DFT results

## CsCdPuTe3 [Cmcm]
HSE06 results
theoretical minimum vertical gap between the valence and conduction bands: 2.08 eV

## CoCu$_2$Ga [P4/mmm]
r2SCAN results
reflectance at 450 nm: 55 %
reflectance at 550 nm: 56 %
reflectance at 633 nm: 53 %
reflectance at 650 nm: 54 %

## In$_2$O$_5$Si [Pnnm]
r2SCAN results
shear modulus of elasticity: 47.2 GPa
Young's modulus (Y): 125 GPa
transverse contraction ratio: 0.32
mass per unit volume: 4.90 g/cc
bulk modulus −V(∂P/∂V): 109 GPa
A$_U$: 0.55

## BiS$_2$Sc [P2/c]
r2SCAN+rVV10 results
elastic tensor component C$_{11}$: 194 GPa
elastic tensor component C$_{12}$: 31.4 GPa
elastic tensor component C$_{13}$: 50.0 GPa
elastic tensor component C$_{22}$: 99.3 GPa
elastic tensor component C$_{23}$: 42.0 GPa
elastic tensor component C$_{33}$: 94.5 GPa

## GaCrF6 [R-3]
r2SCAN+U shifted to the HSE06 gap results
direct absorption onset at α = 1 μm⁻¹: 5.61 eV
theoretical absorption edge offset above E$_g$: 0.30 eV
direct absorption onset at α = 10 μm⁻¹: 7.96 eV
coefficient of direct absorption for 589 nm light: 0.00 per μm
ideal solar cell efficiency for a 0.5 μm thick absorber with direct absorption only: 0.0 %

## MnPt$_3$Zn [C2/c]
r2SCAN results
largest on-site spin moment (sphere-integrated): 3.96 μ_B

## EuNiF5 [C2/c]
r2SCAN+U results
K/G: 2.36
longitudinal elastic wave velocity (v$_l$): 5.05 km s⁻¹
shear wave velocity: 2.63 km s⁻¹
average acoustic velocity: 2.94 km s⁻¹
Debye temperature: 357 K
lower limit of lattice thermal conductivity: 0.95 W/(m K)

## AgK$_2$O$_{12}$P$_4$ [Cc]
r2SCAN results
site-resolved magnetic moment (Ag): 0.54 μ_B